Computed values

With r2SCAN+rVV10, we obtain for a rock-salt MgO (100)/tetragonal BaCu2O2 (101) junction a W_sep of 0.629 J/m^2, a shortest film–substrate distance of 2.06 Å and a dipole potential step across the interface of 1.37 eV. With r2SCAN+rVV10 with HSE06 band edges, we obtain for the spinel ZnCr2O4 (110)/cubic GaAs (110) heterojunction, fit 2 a VBO (ZnCr2O4 relative to GaAs) of -1.53 eV and a CBO (ZnCr2O4 relative to GaAs) of 1.42 eV. Calculations on R-3m RbErS2(10-11) on Fd-3m Si(100) with r2SCAN+rVV10 with HSE06 band edges (remark: 4f levels left out) yield a VBO (RbErS2 relative to Si) of -1.73 eV and a CBO (RbErS2 relative to Si) of 0.320 eV. Calculations on tetragonal NbAs (001)/hexagonal BaNiO3 (11-20) with r2SCAN+rVV10 with HSE06 band edges (remark: this method failed a lab check: a barrier's change between two metals on one substrate) yield an electron barrier height of 0.384 eV and a hole barrier height of 2.81 eV. With r²SCAN, we obtain for AgCdAlTe3 (I-42d) a strain ε of the best symmetry-retaining coincidence lattice with Si(001) of 15.3 %, an epitaxial strain on Si(001) (best simple symmetry-preserving lattice match) of 15.33 % and a misfit strain for the best simple lattice match to Si(001) of 15.3 %. Calculations on cubic Nb3Pt (110)/β-KBiS2 (10-14) with r2SCAN+rVV10 with HSE06 band edges (remark: this method failed a lab check: a barrier's change between two metals on one substrate) yield an electron barrier height of -0.645 eV and a hole barrier height of 2.34 eV. Calculations on Pb(111) on Ti-ended Ti2AlN(0001) (211 MAX structure) with r2SCAN+rVV10 yield a W_sep of 2.73 J/m^2, a work of adhesion W_ad (at most 2γ_metal) of 0.931 J/m^2, a contact angle θ of 0 degrees and an interfacial distance of 2.40 Å. Calculations on a tetragonal Sn (100)/tetragonal V8N (110) junction, fit 2 with r2SCAN+rVV10 yield a W_sep of 3.24 J/m^2, a shortest film–substrate distance of 2.78 Å and a contact potential difference Φ(Sn) − Φ(V8N) of 0.0772 eV. With r²SCAN, we obtain for ZrNi2Al5 (I4/mmm) a V/N of 14.5 Å³/atom. Calculations on a fcc Cu (100)/orthorhombic AlInN2 (100) [wurtzite (11-20)] junction with r2SCAN+rVV10 (remark: this method failed a lab check: work of separation) yield a W_sep of 2.09 J/m^2. Calculations on an orthorhombic InBr (010)/cubic Si (111) junction with r2SCAN+rVV10 yield a shortest film–substrate distance of 2.55 Å. With r2SCAN+rVV10 with HSE06 band edges, we obtain for P42/mnm FeF2(110) on I4/mmm Na2HgO2(001) a VBO (FeF2 relative to Na2HgO2) of 1.21 eV and a CBO (FeF2 relative to Na2HgO2) of 2.12 eV. Calculations on an orthorhombic LaScO3 (100)/cubic Cu3NbS4 (110) junction with r2SCAN+rVV10 yield a W_sep of 0.825 J/m^2, a shortest film–substrate distance of 1.82 Å and a dipole potential step across the interface of -2.32 eV. Calculations on a cubic TiN (100)/Ruddlesden-Popper Ba2ZrS4 (001) junction with r2SCAN+rVV10 (remark: this method failed a lab check: work of separation) yield a W_sep of 0.746 J/m^2. Calculations on 1L-HfSe2/1L-MoS2 with HSE06 with r2SCAN's spin-orbit shift yield a calculated energy gap of MoS2 of 2.07 eV and a calculated energy gap of HfSe2 of 1.13 eV. Calculations on the tetragonal SnF4 (001)/rhombohedral Ba3Nb2O8 (01-12) heterojunction with r2SCAN+rVV10 with HSE06 band edges yield a VBO (SnF4 relative to Ba3Nb2O8) of -3.75 eV and a CBO (SnF4 relative to Ba3Nb2O8) of -4.40 eV. Calculations on a rhombohedral AlF3 (10-11)/palmierite-type Ba3V2O8 (0001) junction with r2SCAN+rVV10 yield a W_sep of 0.175 J/m^2, a shortest film–substrate distance of 2.89 Å and a dipole potential step across the interface of 0.0282 eV. Calculations on La on top of GaP (110) with r²SCAN yield a specific interface energy γ_i of -3.41 J/m^2. Calculations on the orthorhombic InGaN2 (100) [wurtzite (11-20)]/cubic AlAs (100) heterojunction with r2SCAN+rVV10 with HSE06 band edges yield a VBO (InGaN2 relative to AlAs) of -0.322 eV and a CBO (InGaN2 relative to AlAs) of -0.707 eV. Calculations on P63/mmc WS2(0001) on P63/mmc MoTe2(0001) with r2SCAN+rVV10 with HSE06 band edges yield a VBO (WS2 relative to MoTe2) of -0.0911 eV and a CBO (WS2 relative to MoTe2) of 0.204 eV. With r2SCAN+rVV10 with HSE06 band edges, we obtain for the cubic CaO (100)/monoclinic In2Ge2O7 (110) heterojunction, fit 2 a VBO (CaO relative to In2Ge2O7) of 1.19 eV and a CBO (CaO relative to In2Ge2O7) of 2.63 eV. With r2SCAN+rVV10 with HSE06 band edges, we obtain for Pnma CuSbS2(001) on I-42m Zr3GeO8(101) a VBO (CuSbS2 relative to Zr3GeO8) of 2.69 eV and a CBO (CuSbS2 relative to Zr3GeO8) of -1.38 eV. With a dielectric-dependent hybrid + spin-orbit coupling, we obtain for the junction between Ca0.5Sr0.5SnO3 and KTaO3 (substrate: SrTiO3(001)) (remark: this method failed a lab check: barrier for electrons) a CBO (KTaO3 relative to Ca0.5Sr0.5SnO3) of -0.759 eV. With r2SCAN+rVV10 with HSE06 band edges, we obtain for the chalcopyrite CaGeN2 (001)/CsCl-type TlCl (100) heterojunction a VBO (CaGeN2 relative to TlCl) of 0.696 eV and a CBO (CaGeN2 relative to TlCl) of 2.44 eV. Calculations on a rhombohedral La2GeI2 (0001)/cubic GaSb (111)B junction, fit 2 with r2SCAN+rVV10 yield a W_sep of 0.208 J/m^2, a shortest film–substrate distance of 4.10 Å and a dipole potential step across the interface of -0.269 eV. Calculations on a bcc Ta (110)/monoclinic MgWO4 (010) junction with r2SCAN+rVV10 (remark: this method failed a lab check: work of separation) yield a W_sep of 1.68 J/m^2. With r²SCAN, we obtain for Zn on top of AlGaSb2 (110) a specific interface energy γ_i of 0.679 J/m^2. With r2SCAN+rVV10, we obtain for an orthorhombic Ca3SiO (110)/monoclinic Ag2SiS3 (10-1) junction a W_sep of 1.90 J/m^2, a shortest film–substrate distance of 2.42 Å and a dipole potential step across the interface of -1.09 eV. Calculations on a body-centered tetragonal In (110)/tetragonal Nb5Te4 (100) junction, fit 4 with r2SCAN+rVV10 yield a W_sep of 0.828 J/m^2, a shortest film–substrate distance of 2.96 Å and a contact potential difference Φ(In) − Φ(Nb5Te4) of 0.0600 eV. Calculations on a monoclinic Zn2V2O7 (111)/TiO2 (100) [P42/mnm] junction with r2SCAN+rVV10 yield a W_sep of 1.21 J/m^2, a shortest film–substrate distance of 1.95 Å and a dipole potential step across the interface of -0.563 eV. Calculations on a fcc Au (111)/orthorhombic Ca2SnO4 (010) junction with r2SCAN+rVV10 (remark: this method failed a lab check: work of separation) yield a W_sep of 1.01 J/m^2. With r2SCAN with HSE06 band edges, we obtain for NiSi2 on top of Cd2SeTe (110) (remark: this method failed a lab check: a barrier's change between two contacts on one III–V crystal; this method failed a lab check: a barrier's change between two nitrides or other such compounds on Si or Ge) an electron barrier height of 0.0968 eV and a hole barrier height of 1.00 eV.